Simulation summary

Q: What does transition-state theory on optB88-vdW//r2SCAN+rVV10 give for tricarbonyl(trimethylenemethane)ruthenium adsorbed on TiN(111) fully covered by F atoms sitting where the next N layer would be (in-plane cell area 0.93 nm², pressure of the gas 10 Pa) (remark: not checked against measurements)?
A: The log10 of the equilibrium fractional coverage by the intact molecule, ignoring reactions (250 °C) is -9.0.

Q: What does rev-vdW-DF2//r2SCAN+rVV10 give for RuO4 adsorbed on a full inhibitor layer of butyl(dimethylamino)dimethylsilane (bound by SiMe2(nBu)(NMe2) + H* → SiC6H15* + C2H7N; 0.7 per nm²) on methylated a-SiO₂ representing SiOCH, with surface densities of 2.8 nm⁻² for Si-CH₃ and 1.4 nm⁻² for OH (1.45 nm² surface unit cell) (remark: not checked against measurements; one patch of a glass that a learned potential made; the slab may have a lower form)?
A: The molecular adsorption energy (negative if bound) is -0.35 eV.

Q: What does HSE06 give for a substitutional Sn atom adjacent to a substitutional N atom in elemental silicon (most stable geometry for each charge state)?
A: The change in formation energy at a hydrostatic volume change of -1.5% (charge 0) is -117 meV, the change in formation energy at a hydrostatic volume change of +1.5% (charge 0) is 106 meV, the change in formation energy at -2% biaxial strain in the (001) plane in the most favourable orientation (charge 0) is -240 meV, the change in formation energy at +2% biaxial strain in the (001) plane in the most favourable orientation (charge 0) is 145 meV, the change in formation energy at -1% strain under uniaxial stress along [110] in the most favourable orientation (charge 0) is -87 meV and the change in formation energy at +1% strain under uniaxial stress along [110] in the most favourable orientation (charge 0) is -5 meV.

Q: What does r2SCAN+rVV10 give for W(NtBu)2(NMe2)2 adsorbed on hydroxylated anatase TiO2(001), with 4.7 terminal OH per nm² (coverage 0.39 per nm², intact) (remark: the real surface's reconstruction is left out)?
A: The shortest bond from adsorbate N to surface Ti is 2.18 Å, the shortest bond from adsorbate W to surface O is 2.17 Å, the largest change in W-N bond length on adsorption is 0.160 Å, the largest change in C-N bond length on adsorption is 0.028 Å and the largest change in C-H bond length on adsorption is -0.012 Å.